Simulation summary

Crystal, Space group, System, Functional, Remark, Result
GaInTe, "P3m1, trigonal", under uniaxial strain of +1% in the [0001] direction, PET-OMAD-S (machine-learned potential), -, lowest optical-branch frequency at the BZ center (negative for an imaginary mode) 71.49 cm-1
SnGaMg6, "P4/mmm, tetragonal", -, HSE06, -, lowest optical-branch frequency at the BZ center (negative for an imaginary mode) 76.77 cm-1
Al2In2PAs3, "P3m1, trigonal", "(10-10) biaxial strain, ε = -2.4%", r2SCAN, -, lowest optical-branch frequency at the BZ center (negative for an imaginary mode) 40.21 cm-1
SnGeSi6, "Pmm2, orthorhombic", "[010], [001] shear strain component = +1.5%", GFN1-xTB (tight binding), -, lowest optical-branch frequency at the BZ center (negative for an imaginary mode) 49.02 cm-1
nickel monophosphide, "Cmcm, orthorhombic", -, r2SCAN, -, lowest optical-branch frequency at the BZ center (negative for an imaginary mode) 78.44 cm-1
RbTaF3, Pm-3m, -2.25% biaxial strain in the (001) plane, LDA, -, lowest optical-branch frequency at the BZ center (negative for an imaginary mode) 88.92 cm-1
Mo2GaC MAX phase, P63/mmc, +2% uniaxial strain along [1-100], PBEsol, -, lowest optical-branch frequency at the BZ center (negative for an imaginary mode) 81.83 cm-1
LuCdAsS, "R3m, rhombohedral", -, PBEsol, -, lowest optical-branch frequency at the BZ center (negative for an imaginary mode) 28.86 cm-1
CdCaAsH, "P63mc, hexagonal", under uniaxial strain of +1% in the [11-20] direction, r²SCAN+D3(BJ), -, lowest optical-branch frequency at the BZ center (negative for an imaginary mode) 61.57 cm-1; ε∞ (isotropic average) 8.196; zero-frequency electronic refractive index (directional average) 2.863
AlLaSeS, "Pm, monoclinic", "(001) biaxial strain, ε = -0.8%", r2SCAN, -, lowest optical-branch frequency at the BZ center (negative for an imaginary mode) 122.4 cm-1
Nb4TaN5, "P-6m2, hexagonal", -, HSE06, -, lowest optical-branch frequency at the BZ center (negative for an imaginary mode) 105.6 cm-1
Al2Sr3As3P, "C2, monoclinic", under uniaxial strain of -2.4% in the [100] direction, PET-OMat-S (machine-learned potential), -, lowest optical-branch frequency at the BZ center (negative for an imaginary mode) 54.63 cm-1
Ag2Y2Te, "P-6m2, hexagonal", lattice fixed to that of Y2Cu2Te, MACE-MPA-0 (machine-learned potential), -, lowest optical-branch frequency at the BZ center (negative for an imaginary mode) -60.90 cm-1
Mo5W2Ta, "I4/mmm, tetragonal", -, EAM (force field), -, lowest optical-branch frequency at the BZ center (negative for an imaginary mode) 119.3 cm-1
In2CuAgTe4, "I-4, tetragonal", at 2 GPa, r2SCAN, -, lowest optical-branch frequency at the BZ center (negative for an imaginary mode) 35.59 cm-1
YTeF, "P63mc, hexagonal", -, PBEsol+D3(BJ), -, lowest optical-branch frequency at the BZ center (negative for an imaginary mode) 27.73 cm-1
2H-tantalum(IV) selenide, -, -, rev-vdW-DF2, -, lowest optical-branch frequency at the BZ center (negative for an imaginary mode) 16.82 cm-1
Ni2AuSn2, P3m1, at 3 GPa, PET-OMat-S (machine-learned potential), -, lowest optical-branch frequency at the BZ center (negative for an imaginary mode) 66.98 cm-1
rutile vanadium(IV) oxide, "P42/mnm, tetragonal", under uniaxial strain of -1% in the [110] direction, r2SCAN, -, lowest optical-branch frequency at the BZ center (negative for an imaginary mode) -300.1 cm-1
TiHfGe2O8, "I-4, tetragonal", at 2 GPa, r2SCAN, -, lowest optical-branch frequency at the BZ center (negative for an imaginary mode) 152.0 cm-1; ε∞ (isotropic average) 5.151; zero-frequency electronic refractive index (directional average) 2.270; birefringence n∥ − n⊥ relative to the optic axis -0.088
Hg3STe2, "Imm2, orthorhombic", -, PET-MAD-S 1.6 (machine-learned potential), -, lowest optical-branch frequency at the BZ center (negative for an imaginary mode) 19.01 cm-1
YScIn2N4, P4mm, -2% biaxial strain in the (001) plane, HISS, -, lowest optical-branch frequency at the BZ center (negative for an imaginary mode) 118.4 cm-1
NiFe3Mn4, "P4/mmm, tetragonal", -, MEAM (force field), -, lowest optical-branch frequency at the BZ center (negative for an imaginary mode) 103.2 cm-1
GeSn2, "P3m1, trigonal", -, GFN1-xTB (tight binding), -, lowest optical-branch frequency at the BZ center (negative for an imaginary mode) 20.31 cm-1
AlB2N3, "Cmc21, orthorhombic", at 12 GPa, PBEsol, -, "lowest optical-branch frequency at the BZ center (negative for an imaginary mode) 199.0 cm-1; direction-averaged lattice contribution to the thermal conductivity at room temperature 136.3 W/m-K; κl,avg (300 K, no isotope scattering) 142.8 W/m-K"
NiRhCaSi2, "I-4m2, tetragonal", under uniaxial strain of +1.2% in the [110] direction, PBEsol, -, lowest optical-branch frequency at the BZ center (negative for an imaginary mode) 174.6 cm-1
SrBaFr2F6, "Fm-3m, cubic", -, r2SCAN, -, lowest optical-branch frequency at the BZ center (negative for an imaginary mode) -64.59 cm-1
TiRaO3, "Pm-3m, cubic", lattice fixed to that of RaHfO3, PBEsol, -, lowest optical-branch frequency at the BZ center (negative for an imaginary mode) -408.5 cm-1; ε∞ (isotropic average) 7.252; zero-frequency electronic refractive index (directional average) 2.693; birefringence n∥ − n⊥ relative to the optic axis 0.000
Ga2Al3P3Bi2, "Imm2, orthorhombic", -, PBEsol, -, "lowest optical-branch frequency at the BZ center (negative for an imaginary mode) 34.73 cm-1; direction-averaged lattice contribution to the thermal conductivity at room temperature 11.05 W/m-K; κl,avg (300 K, no isotope scattering) 11.10 W/m-K"
AlIn3As2Sb2, "Pmm2, orthorhombic", "+3% strain along the [010] axis, no transverse cell relaxation", PET-OMAD-S (machine-learned potential), -, lowest optical-branch frequency at the BZ center (negative for an imaginary mode) 40.32 cm-1
L12 Co3Ta, "Pm-3m, cubic", "(111) biaxial strain, ε = +0.8%", PET-MAD-S 1.6 (machine-learned potential), -, lowest optical-branch frequency at the BZ center (negative for an imaginary mode) 171.9 cm-1
PtRuO4, "Cmmm, orthorhombic", -, r2SCAN, doubtful, lowest optical-branch frequency at the BZ center (negative for an imaginary mode) 116.9 cm-1